First-principles data

YW₄B [Pmmn] / PET-MAD, harmonic, on a structure that the potential relaxed and DFT didn't / wavenumber of the lowest-lying q = 0 optical phonon computed with an ML potential (negative for an unstable mode) 19 1/cm / ω_max(Γ) (MLIP, no LO-TO splitting) 730 1/cm / MLIP-predicted frequency of the softest cell-doubling mode (negative for an unstable mode) 8 1/cm / largest imaginary phonon frequency from a machine-learning potential (given as negative, 0 if none) 0 1/cm / maximum phonon frequency (machine-learning potential) 747 1/cm / ⟨ω_ph⟩ (ML potential) 216 1/cm